Computed values

formula, symmetry, case, theory, result, experimental value
Mn2GeN3, Cmc21, "double counting: fixed, bands: r2scan, kelvin: 600", r2SCAN+DMFT at 600 K with a fixed double counting, "relative change in resistivity for a tenfold reduction in the assumed scattering rate 3 %; thermoelectric power factor S²σ of the paramagnetic phase at 600 K from DMFT 0.8 μW/(cm K²); κel (DMFT, PM phase, T = 600 K) 3.0 W/(m·K)", -
ScPtAs, "F-43m, cubic", -, "r2SCAN, with independent particles", film extinction coefficient at 365 nm 2.32; film n at 365 nm 2.98, -
Hf2CoCuSn2, "P-4m2, tetragonal", -, HSE06, calculated bandgap energy 0.38 eV, -
ZnBe3Se4, P-43m, -, HSE06, calculated min. direct gap 3.56 eV, -
Sr2Pb, Fm-3m, temperature: 300, Boltzmann equation in r2SCAN, "avg. lattice thermal conductivity (LTC) at 300 K with the r2SCAN meta-GGA 2.79 W/(m·K); smallest eigenvalue of the κL tensor at 300 K (r2SCAN-BTE) 2.79 W/(m·K); κL,max/κL,min at 300 K (r2SCAN, BTE) 1.00; average relative linewidth ⟨Γ/ω⟩ at 300 K from the r2SCAN phonon Boltzmann equation 2.03 %; proportion of κL due to wave-like phonon tunnelling at 300 K (Boltzmann equation, r2SCAN) 4.47 %", -
Mg2OS, "Pmmn, orthorhombic", -, DD-r2SCANH, calculated bandgap energy 5.42 eV, -
Sr2LaAlO5, "P21/c, monoclinic", -, HSE06, total magnetic moment per atom 0.00 μB per atom, -
SrBr2, P4/n, -, r2SCAN, ΔEf -2.42 eV/atom, formation enthalpy = -171 kcal/mol (298 K)